Calculated properties

| formula | symmetry | theory | formation enthalpy [eV atom⁻¹] |
|---|---|---|---|
| Co3Ni3C | #162 | r²SCAN | 0.17 |
| Ga2HfTaN5 | Pc | r²SCAN | -1.07 |
| Sr5GeAs2 | #62 | r²SCAN | -1.08 |
| NbAsO3 | C2/c | r2SCAN+rVV10 | -2.19 |